DFT results

With HSE06-D3(BJ)//r2SCAN+rVV10, we obtain for the reaction O-Ti(OMe)3* + H2O → O-Ti(OH)(OMe)2* + MeOH (co-reactant's ligand exchange; following O-H* + Ti(OMe)4 → O-Ti(OMe)3* + MeOH; the grafted Ti is bonded to one O and one OH of the surface) on α-cristobalite SiO2(101) with a single-silanol density of 4.9 nm⁻² (A_cell = 1.63 nm²) (remark: r2SCAN+rVV10 missed its lab check on barriers) a forward barrier from the adsorbed state of 0.36 eV, a ΔETS (vs. separated reactants) of -0.38 eV, a transition-state energy relative to the adsorbed products of 0.23 eV and an effective barrier with desorption included (largest climb from any state to a later one along the reaction path) of 0.80 eV.
Calculations on the etch step (*Ge)Ge(OH)3 + HF(g) → *GeH + GeF(OH)3(g) (HF breaking the last Ge-Ge back bond; once the site has reacted with 2 H2O) on H-terminated Ge(111) (one H per surface Ge atom) (A_cell = 1.25 nm²) with RPBE//r2SCAN+rVV10 (remark: r2SCAN+rVV10 missed its lab check on barriers) yield a forward barrier from the adsorbed state of 2.01 eV and a ΔETS vs. isolated reactants of 1.71 eV.
With HSE06-D3(BJ)//r2SCAN+rVV10, we obtain for the etch step (*Si)2(*SiH)SiF + HF(g) → (*Si)(*SiH)SiF2 + *SiH (HF breaking the Si-Si back bond; doped with P; P in place of a subsurface Si, two bonds from the site) on (2×1) Si(100) with one hydrogen atom chemisorbed on each atom of the surface dimers (A_cell = 1.18 nm²) (remark: r2SCAN+rVV10 missed its lab check on barriers; a state is metallic, and so sensitive to the k-mesh; for very heavy doping, and the dopant's effect is uncertain by about 0.1 eV; its electronic state is in doubt) a forward barrier from the adsorbed state of 1.76 eV, a ΔETS vs. isolated reactants of 1.42 eV and an activation energy of the reverse reaction of 1.89 eV.